HfZrCSb [P-3m1], neutral Hf vacancy, 32-atom cell, from the pure elements
functional: SG4
remark: doubtful: it includes the strain energy of another functional's geometry
formation energy: 4.25 eV